Computed values

Al3YLa2O9 in Cmmm was studied in SevenNet-l3i5 (machine-learned potential), where its formation energy from the elements equals -3.3 eV/atom.

AuBe in Pm-3m was studied in DFT-PBE, where its formation energy from the elements equals -0.1 eV/atom.

Within DFT-PBE, BaSrZr2S6 in P-6m2 is found to have a formation energy from the elements of -1.8 eV/atom.

GaScN2 in P3m1 was studied in PET-MAD-S 1.6 (machine-learned potential), where its formation energy from the elements equals -1.2 eV/atom.